DFT results

Task: estimate the rev-vdW-DF2 result for (CH3)2NNH2 on Cp-precovered Ru(0001) (1.9 Cp/nm²) (surface cell area 1.59 nm²) (remark: this method missed its lab check on clean surfaces; the clean surface's cell may differ in width).
Answer: weakening of adsorption relative to the clean surface (positive if weaker) 0.53 eV

Task: estimate the rev-vdW-DF2 result for CH<sub>3</sub>CH(CH<sub>3</sub>)OH(ads) on Mo(110) with an initial acetylacetonate coverage of 2.3 per nm² (1.75 nm² cell, acac: acetylacetonate) (remark: this method missed its lab check on clean surfaces; the layer has a lower arrangement that the search missed; the clean surface's cell may differ in width).
Answer: weakening of adsorption relative to the clean surface (positive if weaker) 0.41 eV

Task: estimate the r2SCAN+rVV10//rev-vdW-DF2 result for Rh(CH2CHCH2)2 adsorbed on Rh(111) precovered with 3.8 N per nm² (1.57 nm² cell) (remark: the same calculation in rev-vdW-DF2 missed its lab check on clean surfaces; the clean surface was searched harder than the layer; the slab's lower magnetic state isn't used; the clean surface's cell may differ in width).
Answer: weakening of adsorption relative to the clean surface (positive if weaker) 0.23 eV